Calculated properties

crystal  symmetry  case  functional  remark  result  experiment
GaRh2V  P4/mmm, #123  -  r2SCAN meta-GGA  -  lattice parameter a 2.806 Å; c 6.841 Å  -
ZrS  P4/nmm, #129  Pb-on-Zr substitution (Pb_Zr), on 1 of 16 sublattice sites  r2SCAN meta-GGA  -  lattice parameter a 3.622 Å; c 5.642 Å; ⟨d⟩ from the doped site to its 6 NNs 2.872 Å; lattice volume change on a per-atom basis 2.842 %  -
In3La12Mg  P4/mmm, #123  Hf-on-La substitution (Hf_La) (site 2 of 5), 8.33% Hf-doped  r2SCAN meta-GGA  -  lattice parameter a 5.074 Å; c 19.91 Å; ⟨d⟩ from the doped site to its 12 NNs 3.465 Å; lattice volume change on a per-atom basis -2.780 %  -
SnLa2Se  -  thin film exposing the (010) face, ~12 Å thick, indexed on the ordered crystal's axes  DFT (PBEsol)  -  lattice parameter a 4.378 Å; b lattice parameter 4.453 Å; mean nearest-neighbor separation 3.064 Å; thickness d from the bottommost to the topmost atom 9.335 Å  -
Cd5ZnS2Te4  P1  I substituting for Te (site 3 of 4), 1 in 8  r2SCAN meta-GGA  -  lattice parameter a 4.467 Å; b lattice parameter 7.757 Å; c 11.70 Å; ⟨d⟩ from the doped site to its 4 NNs 3.028 Å; lattice volume change on a per-atom basis 2.408 %  -
ZnHgMg2Se4  I-42m, #121  -  r2SCAN meta-GGA  -  lattice parameter a 5.962 Å; c 11.72 Å  -
ZnAuZr2  I4/mmm, #139  -  r2SCAN meta-GGA  -  lattice parameter a 4.281 Å; c 8.245 Å  -
Ni4Ti3  R-3, #148  -  r2SCAN meta-GGA  -  lattice parameter a 11.16 Å; c 5.005 Å  a = 11.24, c = 5.077 Å (hexagonal cell)
GaMnLa3Se7  P63, #173  Cl-on-Se substitution (Cl_Se) (site 2 of 3), on 1 of 28 sublattice sites  r2SCAN meta-GGA  not the ground state  lattice parameter a 10.70 Å; c 6.280 Å; average nearest-neighbor distance at the doped site 2.500 Å; lattice volume change on a per-atom basis -0.969 %  -
CrSi  P4/nmm, #129  -  r2SCAN meta-GGA  -  lattice parameter a 3.006 Å; c 5.119 Å  -
CrCoLi2O4  P2/m, #10  Ni-on-Co substitution (Ni_Co), on 1 of 8 sublattice sites  DFT (PBEsol)  -  lattice parameter a 4.913 Å; b lattice parameter 2.830 Å; c 5.002 Å; ⟨d⟩ from the doped site to its 6 NNs 2.006 Å; lattice volume change on a per-atom basis 0.301 %  -
GaSc6N7  I4/mmm, #139  Mg-on-Sc substitution (Mg_Sc) (site 1 of 3), 3.33% Mg-doped  r2SCAN meta-GGA  -  lattice parameter a 3.164 Å; c 31.12 Å; ⟨d⟩ from the doped site to its 6 NNs 2.244 Å; lattice volume change on a per-atom basis -0.180 %  -